Computed values

formula & method & remark & E$_m$ of the Ti–vacancy complex on W sites, ∥ [1-10] [eV] & E$_m$ of the Ti–vacancy complex on W sites, ∥ [22-1] [eV] & titanium interstitial or interstitialcy migration barrier in the [1-10] direction [eV] & titanium interstitial or interstitialcy migration barrier in the [22-1] direction [eV] \\
\hline
Ti diffusion along the Σ9 (114)[1-10] symmetric tilt grain boundary in bcc W & r2SCAN meta-GGA & this method missed its lab check & 2.57 & 2.70 & 1.52 & 2.43 \\